Computed values

| crystal | system | method | remark | result |
|---|---|---|---|---|
| gaseous Ge(CF3) | name: (trifluoromethyl)germanium | binary-encounter-Bethe (BEB) theory on G0W0 levels//ωB97X-D3(BJ) | not checked against measurements | electron-impact ionization rate coefficient (Maxwellian electrons, kT = 2 eV) 3.5e-16 m³/s; electron-impact ionization rate coefficient (Maxwellian electrons, kT = 3 eV) 2.1e-15 m³/s; electron-impact ionization rate coefficient (Maxwellian electrons, kT = 5 eV) 1.1e-14 m³/s; electron-impact ionization rate coefficient (Maxwellian electrons, kT = 10 eV) 5.5e-14 m³/s |
| gaseous CoF(CO) | name: carbonylfluorocobalt | binary-encounter-Bethe (BEB) theory on Hartree-Fock orbitals with an ωB97M-V threshold | not checked against measurements | electron-impact ionization rate coefficient (Maxwellian electrons, kT = 2 eV) 7.2e-17 m³/s |
| gaseous Zn(CF3)2 | name: bis(trifluoromethyl)zinc | binary-encounter-Bethe (BEB) theory on G0W0 levels//ωB97X-D3(BJ) | not checked against measurements | electron-impact ionization rate coefficient (Maxwellian electrons, kT = 2 eV) 5.4e-17 m³/s; electron-impact ionization rate coefficient (Maxwellian electrons, kT = 3 eV) 6.9e-16 m³/s; electron-impact ionization rate coefficient (Maxwellian electrons, kT = 5 eV) 6.9e-15 m³/s; electron-impact ionization rate coefficient (Maxwellian electrons, kT = 10 eV) 5.3e-14 m³/s |
| gaseous GeH3(iPr) | name: isopropylgermane | binary-encounter-Bethe (BEB) theory on G0W0 levels//ωB97X-D3(BJ) | not checked against measurements | electron-impact ionization rate coefficient (Maxwellian electrons, kT = 2 eV) 2.7e-16 m³/s; electron-impact ionization rate coefficient (Maxwellian electrons, kT = 3 eV) 2.5e-15 m³/s; electron-impact ionization rate coefficient (Maxwellian electrons, kT = 5 eV) 1.8e-14 m³/s; electron-impact ionization rate coefficient (Maxwellian electrons, kT = 10 eV) 9.7e-14 m³/s |
| gaseous Sc(NH2)(OEt)2 | name: amidodiethoxoscandium | binary-encounter-Bethe (BEB) theory on G0W0 levels//ωB97X-D3(BJ) | not checked against measurements | electron-impact ionization rate coefficient (Maxwellian electrons, kT = 2 eV) 6.1e-16 m³/s; electron-impact ionization rate coefficient (Maxwellian electrons, kT = 3 eV) 4.8e-15 m³/s; electron-impact ionization rate coefficient (Maxwellian electrons, kT = 5 eV) 3e-14 m³/s; electron-impact ionization rate coefficient (Maxwellian electrons, kT = 10 eV) 1.5e-13 m³/s |
| gaseous B(OMe) | name: methoxoboron | binary-encounter-Bethe (BEB) theory on G0W0 levels//ωB97X-D3(BJ) | not checked against measurements | electron-impact ionization rate coefficient (Maxwellian electrons, kT = 2 eV) 2.1e-16 m³/s; electron-impact ionization rate coefficient (Maxwellian electrons, kT = 3 eV) 1.5e-15 m³/s; electron-impact ionization rate coefficient (Maxwellian electrons, kT = 5 eV) 8.7e-15 m³/s; electron-impact ionization rate coefficient (Maxwellian electrons, kT = 10 eV) 4.3e-14 m³/s |
| gaseous NO | name: nitric oxide | binary-encounter-Bethe (BEB) theory on G0W0 levels//ωB97X-D3(BJ) | not checked against measurements | electron-impact ionization rate coefficient (Maxwellian electrons, kT = 2 eV) 4.4e-17 m³/s; electron-impact ionization rate coefficient (Maxwellian electrons, kT = 3 eV) 3.4e-16 m³/s; electron-impact ionization rate coefficient (Maxwellian electrons, kT = 5 eV) 2.3e-15 m³/s; electron-impact ionization rate coefficient (Maxwellian electrons, kT = 10 eV) 1.4e-14 m³/s |
| gaseous GeH2(CF3) | name: dihydrido(trifluoromethyl)germanium | binary-encounter-Bethe (BEB) theory on G0W0 levels//ωB97X-D3(BJ) | not checked against measurements | electron-impact ionization rate coefficient (Maxwellian electrons, kT = 2 eV) 1.6e-16 m³/s; electron-impact ionization rate coefficient (Maxwellian electrons, kT = 3 eV) 1.3e-15 m³/s; electron-impact ionization rate coefficient (Maxwellian electrons, kT = 5 eV) 9e-15 m³/s; electron-impact ionization rate coefficient (Maxwellian electrons, kT = 10 eV) 5.2e-14 m³/s |
| gaseous N2F2 | name: difluorodiazene | binary-encounter-Bethe (BEB) theory on Hartree-Fock orbitals with an ωB97M-V threshold | not checked against measurements | electron-impact ionization rate coefficient (Maxwellian electrons, kT = 2 eV) 1e-17 m³/s; electron-impact ionization rate coefficient (Maxwellian electrons, kT = 3 eV) 1.7e-16 m³/s; electron-impact ionization rate coefficient (Maxwellian electrons, kT = 5 eV) 2e-15 m³/s |
| gaseous MgH(NH2) | name: amidohydridomagnesium | binary-encounter-Bethe (BEB) theory on G0W0 levels//ωB97X-D3(BJ) | not checked against measurements | electron-impact ionization rate coefficient (Maxwellian electrons, kT = 2 eV) 3.7e-16 m³/s; electron-impact ionization rate coefficient (Maxwellian electrons, kT = 3 eV) 2.5e-15 m³/s; electron-impact ionization rate coefficient (Maxwellian electrons, kT = 5 eV) 1.3e-14 m³/s; electron-impact ionization rate coefficient (Maxwellian electrons, kT = 10 eV) 5.7e-14 m³/s |
| gaseous WHF4 | name: tetrafluorohydridotungsten | binary-encounter-Bethe (BEB) theory on G0W0 levels//ωB97X-D3(BJ) | not checked against measurements | electron-impact ionization rate coefficient (Maxwellian electrons, kT = 2 eV) 7.6e-17 m³/s; electron-impact ionization rate coefficient (Maxwellian electrons, kT = 3 eV) 7.5e-16 m³/s; electron-impact ionization rate coefficient (Maxwellian electrons, kT = 5 eV) 6.5e-15 m³/s; electron-impact ionization rate coefficient (Maxwellian electrons, kT = 10 eV) 4.4e-14 m³/s |
| gaseous SiH2(OtBu) | name: (tert-butoxo)dihydridosilicon | binary-encounter-Bethe (BEB) theory on G0W0 levels//ωB97X-D3(BJ) | not checked against measurements | electron-impact ionization rate coefficient (Maxwellian electrons, kT = 2 eV) 4.7e-16 m³/s; electron-impact ionization rate coefficient (Maxwellian electrons, kT = 3 eV) 3.5e-15 m³/s; electron-impact ionization rate coefficient (Maxwellian electrons, kT = 5 eV) 2.2e-14 m³/s; electron-impact ionization rate coefficient (Maxwellian electrons, kT = 10 eV) 1.2e-13 m³/s |
| gaseous HfF2(NH3) | name: amminedifluorohafnium | binary-encounter-Bethe (BEB) theory on G0W0 levels//ωB97X-D3(BJ) | not checked against measurements; the spin-orbit correction may lower a closed shell slightly too much | electron-impact ionization rate coefficient (Maxwellian electrons, kT = 2 eV) 2.3e-15 m³/s; electron-impact ionization rate coefficient (Maxwellian electrons, kT = 3 eV) 8.6e-15 m³/s; electron-impact ionization rate coefficient (Maxwellian electrons, kT = 5 eV) 3e-14 m³/s; electron-impact ionization rate coefficient (Maxwellian electrons, kT = 10 eV) 1e-13 m³/s |
| gaseous Ti(NMe2)(OH)3 | name: (dimethylamido)trihydroxotitanium | binary-encounter-Bethe (BEB) theory on G0W0 levels//ωB97X-D3(BJ) | not checked against measurements | electron-impact ionization rate coefficient (Maxwellian electrons, kT = 2 eV) 4.4e-16 m³/s; electron-impact ionization rate coefficient (Maxwellian electrons, kT = 3 eV) 3.5e-15 m³/s; electron-impact ionization rate coefficient (Maxwellian electrons, kT = 5 eV) 2.3e-14 m³/s; electron-impact ionization rate coefficient (Maxwellian electrons, kT = 10 eV) 1.2e-13 m³/s |
| gaseous WOCl4(SMe2) | name: tetrachloro(dimethyl sulfide)oxotungsten | binary-encounter-Bethe (BEB) theory on G0W0 levels//ωB97X-D3(BJ) | not checked against measurements | electron-impact ionization rate coefficient (Maxwellian electrons, kT = 2 eV) 6e-16 m³/s; electron-impact ionization rate coefficient (Maxwellian electrons, kT = 3 eV) 5.5e-15 m³/s; electron-impact ionization rate coefficient (Maxwellian electrons, kT = 5 eV) 3.9e-14 m³/s; electron-impact ionization rate coefficient (Maxwellian electrons, kT = 10 eV) 2.1e-13 m³/s |
| gaseous W(CO)5(PMe3) | name: pentacarbonyl(trimethylphosphine)tungsten | binary-encounter-Bethe (BEB) theory on Hartree-Fock orbitals with an ωB97M-V threshold | not checked against measurements | electron-impact ionization rate coefficient (Maxwellian electrons, kT = 2 eV) 1.7e-15 m³/s; electron-impact ionization rate coefficient (Maxwellian electrons, kT = 3 eV) 8.8e-15 m³/s; electron-impact ionization rate coefficient (Maxwellian electrons, kT = 5 eV) 4.3e-14 m³/s; electron-impact ionization rate coefficient (Maxwellian electrons, kT = 10 eV) 2e-13 m³/s |
| gaseous BH(NEt2) | name: (diethylamido)hydridoboron | binary-encounter-Bethe (BEB) theory on G0W0 levels//ωB97X-D3(BJ) | not checked against measurements | electron-impact ionization rate coefficient (Maxwellian electrons, kT = 2 eV) 5.5e-16 m³/s; electron-impact ionization rate coefficient (Maxwellian electrons, kT = 3 eV) 3.7e-15 m³/s; electron-impact ionization rate coefficient (Maxwellian electrons, kT = 5 eV) 2.2e-14 m³/s; electron-impact ionization rate coefficient (Maxwellian electrons, kT = 10 eV) 1.1e-13 m³/s |
| gaseous GaO | name: gallium monoxide | binary-encounter-Bethe (BEB) theory on G0W0 levels//ωB97X-D3(BJ) | not checked against measurements | electron-impact ionization rate coefficient (Maxwellian electrons, kT = 2 eV) 1.5e-16 m³/s; electron-impact ionization rate coefficient (Maxwellian electrons, kT = 3 eV) 1.2e-15 m³/s; electron-impact ionization rate coefficient (Maxwellian electrons, kT = 5 eV) 7.5e-15 m³/s; electron-impact ionization rate coefficient (Maxwellian electrons, kT = 10 eV) 3.6e-14 m³/s |
| gaseous NbF5(py) | name: pentafluoro(pyridine)niobium | binary-encounter-Bethe (BEB) theory on Hartree-Fock orbitals with an ωB97M-V threshold | not checked against measurements | electron-impact ionization rate coefficient (Maxwellian electrons, kT = 2 eV) 1.4e-16 m³/s; electron-impact ionization rate coefficient (Maxwellian electrons, kT = 3 eV) 1.4e-15 m³/s; electron-impact ionization rate coefficient (Maxwellian electrons, kT = 5 eV) 1.2e-14 m³/s; electron-impact ionization rate coefficient (Maxwellian electrons, kT = 10 eV) 8.4e-14 m³/s |
| gaseous n-C4F9 | name: nonafluorobutyl radical | binary-encounter-Bethe (BEB) theory on G0W0 levels//ωB97X-D3(BJ) | not checked against measurements | electron-impact ionization rate coefficient (Maxwellian electrons, kT = 2 eV) 4.8e-17 m³/s; electron-impact ionization rate coefficient (Maxwellian electrons, kT = 3 eV) 6.4e-16 m³/s; electron-impact ionization rate coefficient (Maxwellian electrons, kT = 5 eV) 7.1e-15 m³/s; electron-impact ionization rate coefficient (Maxwellian electrons, kT = 10 eV) 6e-14 m³/s |
| gaseous Ru(CO)(tBu-dad) | name: carbonyl(1,4-di-tert-butyl-1,4-diazabutadiene)ruthenium | binary-encounter-Bethe (BEB) theory on Hartree-Fock orbitals with an ωB97M-V threshold | not checked against measurements; a ground state's spin is unsure | electron-impact ionization rate coefficient (Maxwellian electrons, kT = 2 eV) 2e-15 m³/s; electron-impact ionization rate coefficient (Maxwellian electrons, kT = 3 eV) 1e-14 m³/s; electron-impact ionization rate coefficient (Maxwellian electrons, kT = 5 eV) 5.3e-14 m³/s; electron-impact ionization rate coefficient (Maxwellian electrons, kT = 10 eV) 2.5e-13 m³/s |
| gaseous MoCl5(py) | name: pentachloro(pyridine)molybdenum | binary-encounter-Bethe (BEB) theory on G0W0 levels//ωB97X-D3(BJ) | not checked against measurements | electron-impact ionization rate coefficient (Maxwellian electrons, kT = 2 eV) 9.2e-16 m³/s; electron-impact ionization rate coefficient (Maxwellian electrons, kT = 3 eV) 7.8e-15 m³/s; electron-impact ionization rate coefficient (Maxwellian electrons, kT = 5 eV) 5.1e-14 m³/s; electron-impact ionization rate coefficient (Maxwellian electrons, kT = 10 eV) 2.6e-13 m³/s |
| gaseous FeBr2 | name: iron dibromide | binary-encounter-Bethe (BEB) theory on Hartree-Fock orbitals with an ωB97M-V threshold | not checked against measurements | electron-impact ionization rate coefficient (Maxwellian electrons, kT = 2 eV) 2.9e-16 m³/s; electron-impact ionization rate coefficient (Maxwellian electrons, kT = 3 eV) 2.6e-15 m³/s |
| gaseous GeH2Et2 | name: diethylgermane | binary-encounter-Bethe (BEB) theory on G0W0 levels//ωB97X-D3(BJ) | not checked against measurements | electron-impact ionization rate coefficient (Maxwellian electrons, kT = 2 eV) 3.4e-16 m³/s; electron-impact ionization rate coefficient (Maxwellian electrons, kT = 3 eV) 3.1e-15 m³/s; electron-impact ionization rate coefficient (Maxwellian electrons, kT = 5 eV) 2.2e-14 m³/s; electron-impact ionization rate coefficient (Maxwellian electrons, kT = 10 eV) 1.2e-13 m³/s |